Computed values

When a copper interstitial in 4H-silicon carbide (polytype 4H, defect charge +1, defect conc. 1E20/cm3, excl. free-carrier scattering, directional avg.) is calculated with r2SCAN + T-matrix and Boltzmann transport (remark: this method missed its lab check on dopants that give free carriers; the defect's scattering is probably a little low), the κ_lat at 300 K with defect-induced IFC changes alone (defect mass set to zero) is 291 W/m·K. When a titanium-for-aluminum substitution in wurtzite aluminum nitride (charge state 0, 1 unpaired electron, defect density 1e20 cm⁻³, isotropic average) is calculated with HSE06 (partly with r2SCAN force constants) + T-matrix and Boltzmann transport (remark: the same calculation in r2SCAN missed its lab check; leaves out scattering by the defect's spin or reorientation), the lattice thermal conductivity at 300 K with a boundary scattering length of 20 nm is 30.5 W/m·K, the lattice thermal conductivity at 300 K with a boundary scattering length of 100 nm is 65.6 W/m·K and the lattice thermal conductivity at 300 K with a boundary scattering length of 1000 nm is 112 W/m·K. When an oxygen interstitial in zincblende boron nitride (neutral, defect concentration 1 × 10²⁰ cm⁻³) is calculated with HSE06 (partly with r2SCAN force constants) + T-matrix and Boltzmann transport (remark: the same calculation in r2SCAN missed its lab check; from a small supercell, whose images affect the defect strongly), the lattice thermal conductivity at 300 K with a boundary scattering length of 20 nm is 58.9 W/m·K, the lattice thermal conductivity at 300 K with a boundary scattering length of 100 nm is 148 W/m·K and the lattice thermal conductivity at 300 K with a boundary scattering length of 1000 nm is 275 W/m·K. We ran HSE06 (partly with r2SCAN force constants) + T-matrix and Boltzmann transport on a tungsten-for-indium substitution in indium gallium zinc oxide (ZnInGaO4) (space group R3m, no. 160) (ordered host, defect charge +3, defect density 1E20/cm³, carrier scattering of phonons omitted, direction-averaged) (remark: the same calculation in r2SCAN missed its lab check on dopants that give free carriers; the change in the bonds probably reaches beyond the atoms calculated; the real, disordered material conducts heat much less well) and found that its phonon thermal conductivity at 300 K with the defect's mass mismatch but unchanged force constants is 23.4 W/m·K.